Computed values

Within LDA, GeSb₂SnTe₅ (space group No. 8) is found to have an average volume per atom of 30.9 A^3/atom.

Within TASK, ordered Ba₀.₅Sr₀.₅TiO₃ (space group No. 123) (ε = +2.4% along [100], all other strain components zero) is found to have a computed band gap of 2.48 eV. Experimentally, Ba0.5Sr0.5TiO3 (alloy, Pm-3m) has an optical gap of 3.2 eV (film, spin-coated at 8000 rpm on Si, annealed at 850 C, Tauc plot from reflectance).

TiS2 (space group I-42d) (at 1 GPa) was studied in PBEsol (remark: doubtful), where its directional harmonic mean hole mass ⟨1/m_h*⟩⁻¹ equals 1.885 mₑ.

Within HSEsol, cubic CsF₃Pb is found to have a computed band gap of 3.29 eV.

AgAl₃ (space group No. 123) ((001)-plane biaxial strain: -3%) was studied in PET-OMAD-S (machine-learned potential), where its lowest zone-center optical phonon frequency (negative if imaginary) equals 83.10 1/cm.

HfSSe (space group No. 156) ([112̄0] axis strained uniaxially by +1%) was studied in PBE+D3(BJ), where its computed lowest direct band-gap energy E_dir equals 1.499 eV.

Cl₆FeTi (space group No. 146) was studied in rVV10, where its average volume per atom equals 23.1 A^3/atom.

Within HSEsol, O₄Ru (space group No. 15) (+1.5% biaxial strain in (100), no Poisson relaxation) is found to have a computed lowest direct band-gap energy E_dir of 3.605 eV.